Calculated properties

| Compound | System | Theory | Remark | Quadrupole coupling C_Q of ¹⁷O [MHz] | Field-gradient asymmetry η |
|---|---|---|---|---|---|
| amorphous phase of In-Ga-Zn-O with 2:1:1 cation stoichiometry | O atom (bonded to 2 In and 2 Ga; to 3 In and 1 Ga without the defect; 3.23 Å from the defect) at interstitial H (charge -1; as a hydroxyl; nearest metals Ga at 2.4 Å, Zn at 2.6 Å, Ga at 2.6 Å, Ga at 2.6 Å and In at 2.9 Å) | DFT-r2SCAN | such values missed their lab check; a learned potential made the glass; the structure isn't a minimum in HSE06; metals trap two of the electrons, and in HSE06 such forms are almost never as stable as charge +1; includes a lasting rearrangement of the glass | -2.99 | 0.23 |